Computed values

the elementary step CH3OH(ad) → CH2OH(ad) + H(ad) on acac-modified Ru(0001) (ligand density 2.5 nm⁻²) (1.59 nm² cell, acac: acetylacetonate) was studied in r²SCAN+rVV10//rev-vdW-DF2 (remark: the same calculation in rev-vdW-DF2 missed its lab check on clean surfaces' barriers; the barrier may be too high, as the path starts above the reactants' lowest state; the clean surface's cell may differ in width), where its energy of the transition state less that on the clean surface, both relative to the gas equals 0.56 eV. Within DD-r²SCAN, a pair made of titanium at the silicon position and a silicon monovacancy (Ti_Si–V_Si) in 4H-silicon carbide (most stable configuration of each charge state) (remark: not checked against measurements) is found to have a lowest principal value of the elastic dipole (positive if it expands the crystal) (charge -3, Fermi level at the valence band top) of 8.9 eV, a middle principal value of the elastic dipole (positive if it expands the crystal) (charge -3, Fermi level at the valence band top) of 13.9 eV and a highest principal value of the elastic dipole (positive if it expands the crystal) (charge -3, Fermi level at the valence band top) of 15.5 eV. outward diffusion of O at the Cu(111) surface (the most weakly bound atom of an adsorbed layer of 5.9 O atoms/nm² (3 per cell), with the others left on the surface, from its most stable site up to 2.15 Å deep to that on the surface) was studied in rev-vdW-DF2 + harmonic transition-state theory (remark: not checked against measurements; a host atom moved far off its site; rough, as the saddle is mainly a motion of other atoms; the saddle leads to a state with another adatom moved), where its log10 of the rate constant in s⁻¹ (200 °C) equals 9.7, its log10 of the rate constant in s⁻¹ (300 °C) equals 10.2 and its log10 of the rate constant in s⁻¹ (400 °C) equals 10.6. The etch step (*Si)2(*SiI)SiI + I(g) → Si-I-Si, with the radical bridging the two atoms whose bond has parted (I• breaking the Si-Si back bond) on Si(100) 2×1 with both atoms of every dimer bearing one I (periodic surface cell, 1.18 nm² in area) was studied in HSE06-D3(BJ)//r²SCAN+rVV10 (remark: this method missed its lab check on barriers; a higher saddle may lie on the way; a lower path may exist; includes the strain of a crowded layer; its electronic state is in doubt; semilocal DFT tends to lower or remove radicals' barriers; the saddle may be that of another motion; without the halogen atom's spin-orbit coupling), where its transition-state energy (relative to the separated reactants) equals 0.75 eV.